an extra O atom in amorphous Ru50Ti50, in one cell, at the highest saddle of the easiest endless path, with nearby atoms Ti 1.92, Ti 2.00, Ti 2.02, Ru 2.11, Ru 2.19 Å away, without zero-point energy by PBEsol on rescaled r2SCAN geometries (remark: not checked against measurements; for H in metallic glasses such barriers are mostly above the measured ones; a learned potential made the glass) → permeation activation energy (per atom, referenced to gas-phase triplet O2) -2.32 eV, diffusion activation energy 1.72 eV
In-Ga-Zn oxide (amorphous, 1:4:1 metal atomic ratio), Ga atom (bonded to 4 O; 3.96 Å from the defect) at interstitial H (charge -1; as a hydroxyl; nearest metals Ga at 2.3 Å, Ga at 2.5 Å, Ga at 2.5 Å, Ga at 2.9 Å and In at 3.3 Å) by r2SCAN (remark: not checked against measurements; a learned potential made the glass; metals trap two of the electrons, and in HSE06 such forms are almost never as stable as charge +1; includes a lasting rearrangement of the glass; without the cell's charged background, about 0.2 eV higher per unit of positive charge; with the core hole its sign may differ) → Ga 1s XPS binding energy shift (initial-state approximation) referenced to the mean of all Ga sites in the defect-free film 0.42 eV, initial-state gallium 1s core-electron binding energy minus that of the same atom without the defect 0.18 eV